formula & symmetry & system & theory & remark & result \\
\hline
trigonal FOY & - & tungsten interstitial defect (W$_\text{i}$), under the most favourable growth conditions for the dopant, Δμ_W = 0 eV relative to the elemental phase & r2SCAN with HSE06 band edges & a lower state may be missing; not checked against measurements & formation energy in the +2 charge state with the Fermi level at the valence band maximum -1.21 eV; formation energy in the +1 charge state with the Fermi level at the valence band maximum 3.18 eV; formation energy in the 0 charge state with the Fermi level at the valence band maximum 8.64 eV; E$_{form}$ (E$_{F}$ at midgap) 5.43 eV \\
rutile SnO2 & P42/mnm & C on Sn's site, in the growth that favours it most, with chemical potentials relative to the elements of -1.89 eV for C and -3.41 eV for Sn & r2SCAN with HSE06 band edges & not checked against measurements & formation energy in the +1 charge state with the Fermi level at the valence band maximum 2.94 eV; formation energy in the 0 charge state with the Fermi level at the valence band maximum 4.25 eV; E$_{form}$ (E$_{F}$ at midgap) 4.25 eV \\